First-principles data

| Formula | Space group | Case | Functional | Remark | Result |
|---|---|---|---|---|---|
| cubic SiC | No. 216 | In substituting for Si at the Si-core Lomer edge dislocation, Burgers vector 1/2⟨110⟩, line along ⟨110⟩, glide plane (001), core structure: 5/7 ring, one defect per 12.3 Å of line | r2SCAN | this method missed its lab check in Si; the crystal between the cell's cores is strongly sheared | binding energy to the dislocation (positive = attractive) at a Fermi level 0.34 eV above the VBM 1.94 eV; binding energy to the dislocation (positive = attractive) at a Fermi level 1.66 eV above the VBM 1.75 eV |
| cubic GaAs | No. 216 | Ge substituting for Ga at the Ga-core Lomer edge dislocation, Burgers vector 1/2⟨110⟩, line along ⟨110⟩, glide plane (001), core structure: 5/7 ring, one defect per 16.0 Å of line | HSE06 on r2SCAN geometries | the same calculation in r2SCAN missed its lab check in Si; includes the potential of a charged line, which depends on the cell; the crystal between the cell's cores is strongly sheared | binding energy to the dislocation (positive = attractive) at a Fermi level 0.28 eV above the VBM 1.05 eV; binding energy to the dislocation (positive = attractive) at a Fermi level 0.69 eV above the VBM 1.05 eV |
| cubic Si | No. 227 | Ar interstitial at the Lomer dislocation, Burgers vector 1/2⟨110⟩, line along ⟨110⟩, glide plane (001), core structure: 5/7 ring, one defect per 15.4 Å of line | r2SCAN | this method missed its lab check; the crystal between the cell's cores is strongly sheared | binding energy to the dislocation (positive = attractive) at a Fermi level 0.21 eV above the VBM 3.90 eV; binding energy to the dislocation (positive = attractive) at a Fermi level 0.54 eV above the VBM 3.90 eV |